{"compound": "ZrSn2S2Se4", "space_group": "Cm", "method": "DFT-LDA", "remark": "doubtful: the gap is so narrow that the bands may be inverted", "electron band mass [mₑ]": 0.95}
{"compound": "TiSi2-type RuAl2", "method": "HSE", "calculated smallest valence-to-conduction band gap at the same k-point [eV]": 1.738, "shear modulus (VRH average) [GPa]": 121.2, "Young's modulus (Voigt–Reuss–Hill average) [GPa]": 299.1, "νH": 0.234, "aggregate compressional wave velocity VP [km/s]": 7.445, "isotropic aggregate VS [km/s]": 4.387}
{"compound": "Au2In2Sb", "space_group": "P-3m1", "system": "+2% biaxial strain in the (0001) plane, other dimensions held", "method": "r²SCAN", "remark": "doubtful", "largest Au–ligand distance in the first coordination shell [Å]": 3.035}
{"compound": "CsDyO2", "space_group": "R-3m", "method": "GGA-PBEsol", "mean Fermi velocity ⟨vF⟩ [10⁵ m/s]": 0.450, "degree of spin polarisation around EF [%]": -99.99, "maximum local spin moment [μB]": 4.806}
{"compound": "GeSi6C6Sn", "space_group": "R3m", "method": "SevenNet-0 (machine-learned potential)", "C44 [GPa]": 52.81, "νH": 0.312, "hardness (Vickers, empirical estimate) [GPa]": 10.01, "aggregate compressional wave velocity VP [km/s]": 7.702, "isotropic aggregate VS [km/s]": 4.028, "Debye temperature from elastic wave velocities [K]": 577.4}
{"compound": "Ag8Pb", "space_group": "I4/mmm", "method": "DFT-LDA", "remark": "doubtful", "density of electronic states g(E) within roughly 0.2 eV on either side of the Fermi level [states/eV per atom]": 0.224}
{"compound": "ErAsO4", "space_group": "I41/a", "system": "on the lattice of GdAsO4", "method": "r2SCANh", "calculated energy gap [eV]": 4.7}
{"compound": "CaH2", "space_group": "Fm-3m", "system": "+0.5% equibiaxial strain in (001)", "method": "BLYP+D3", "calculated energy gap [eV]": 0.4}